DFT results

* freestanding (001)-oriented Hf0.5Zr0.5O2 thin film 6 cation layers thick, cut from the ferroelectric orthorhombic Pca2_1 phase, polar axis c, Hf and Zr in alternate planes, with 1 × (3 O replaced by 2 N) on each face per 26 Å² cell, faces named by its polarization as cut: r2SCAN+rVV10 (remark: not checked against measurements; the film left that phase as it relaxed, and what it became depends on the search; the k-mesh can miss a band edge) ionisation energy I of the surface with negative bound charge 5.41 eV, electron affinity of the positive polar surface 4.01 eV, χ (P⁻ surface) 2.56 eV, computed energy gap (counting any surface states) 2.9 eV